DFT (r2SCAN) predicts that LiRb4F6 (Cc, monoclinic) has a magnetic moment per atom of 0.09 μB per atom.
DFT (r2SCAN) predicts that Co6Mn5Si (Immm, orthorhombic) has a magnetic moment per atom of 1.75 μB per atom.
DFT (r2SCAN) predicts that Au3Pd12Mn (P4/mmm, tetragonal) has a magnetic moment per atom of 0.45 μB per atom.
r2SCAN+U gives Sr4Fe3MoO12 (P4/mmm) a magnetic moment per atom of 0.20 μB per atom.
DFT (r2SCAN) gives NbLaSi (I4/mmm, tetragonal) a magnetic moment per atom of 0.00 μB per atom.
r2SCAN+U predicts that Fe3Ge2O8 (P21/c, monoclinic) has a magnetic moment per atom of 0.31 μB per atom.
DFT (r2SCAN) gives Ca2Co2Ge2C (C2/m) a magnetic moment per atom of 0.00 μB per atom.
DFT (r2SCAN) predicts that UNi2Cs2S4 (C2/m, monoclinic) has a magnetic moment per atom of 0.00 μB per atom.
DFT (r2SCAN) gives RhCaSr (Cmce, orthorhombic) a magnetic moment per atom of 0.05 μB per atom.
r2SCAN+U gives WMnSr2O6 (C2/m, monoclinic) a magnetic moment per atom of 0.00 μB per atom.
DFT (r2SCAN) predicts that La4AgIn (P21/m) has a magnetic moment per atom of 0.03 μB per atom.
r2SCAN+U gives Ti2PuCaO6 (Pc, monoclinic) a magnetic moment per atom of 0.00 μB per atom.
DFT (r2SCAN) gives Al6Sr3Ba2 (P-6m2, hexagonal) a magnetic moment per atom of 0.02 μB per atom.
DFT (r2SCAN) gives Pt4RhV (Cmc21, orthorhombic) a magnetic moment per atom of 0.01 μB per atom.
r2SCAN+U gives Ru4MnSr10O20 (I4/mmm, tetragonal) a magnetic moment per atom of 0.02 μB per atom.
DFT (r2SCAN) gives Ta2VB6 (P6/mmm) a magnetic moment per atom of 0.14 μB per atom.
DFT (r2SCAN) predicts that Sr2MgRuO6 (Fm-3m) has a magnetic moment per atom of 0.20 μB per atom.
r2SCAN+rVV10 predicts that Sc2CeCs3Te6 (C2/m, monoclinic) has a magnetic moment per atom of 0.00 μB per atom.
DFT (r2SCAN) predicts that CaCuO5As (P212121, orthorhombic) has a magnetic moment per atom of 0.00 μB per atom.
DFT (r2SCAN) gives Ga3Co4Zr2 (Cmce, orthorhombic) a magnetic moment per atom of 0.00 μB per atom.
r2SCAN+U predicts that NpInPbBr6 (P-31c, trigonal) has a magnetic moment per atom of 0.44 μB per atom.
DFT (r2SCAN) predicts that AlAu3Mn2 (Cmmm, orthorhombic) has a magnetic moment per atom of 0.00 μB per atom.
DFT (r2SCAN) gives HfU3Na4N8 (R-3m, rhombohedral) a magnetic moment per atom of 0.00 μB per atom.
DFT (r2SCAN) gives VHgTeO6 (C2/c, monoclinic) a magnetic moment per atom of 0.00 μB per atom.